Calculations on AgRhSe2 (space group R3m) with r2SCAN+rVV10 yield a crystallographic density D_x of 7.47 g/cm3, an energy relative to competing phases of 60 meV/atom and an E_coh of 3.93 eV per atom.

Calculations on IrBiSe₂S (space group Pnma, No. 62) with r2SCAN+rVV10 yield a formation energy from the elements of -0.42 eV per atom.

With HSE, we obtain for tricesium bismuthide (space group Fm3̄m, No. 225) a calculated direct gap E_g^dir of 1.19 eV.

Calculations on Mn5As2Se2 (space group Pccm) with r²SCAN yield a formation energy from the elements of -0.64 eV per atom.

With r²SCAN, we obtain for disodium tin trioxide (space group C2/m, No. 12) a crystallographic density D_x of 4.90 g/cm3, an energy relative to competing phases of -107 meV/atom and an E_coh of 4.25 eV per atom.

Calculations on La₃Os intermetallic (space group Pnma, No. 62) with r²SCAN yield a cell volume per atom of 31.4 Å^3/atom.

Calculations on Sn₂B₂O₃Te₂ (space group P3, No. 143) (no spin) with r2SCAN+rVV10 yield a crystallographic density D_x of 4.56 g/cm3 and an E_coh of 5.14 eV per atom.

With r²SCAN, we obtain for Ba₂AgTaO₆ (barium silver tantalum oxide) (space group I4/mmm, No. 139) a calculated VBM–CBM gap of 0.00 eV.